First-principles data

Task: estimate the r2SCAN result for an O interstitial at the Σ5 (310)/[001] symmetric tilt GB in CoSi2 (fluorite structure) (one solute atom per 0.89 nm²) (remark: not checked against measurements).
Answer: most negative segregation energy from an interstitial site in bulk CoSi2 (negative if segregation is favoured) -1.50 eV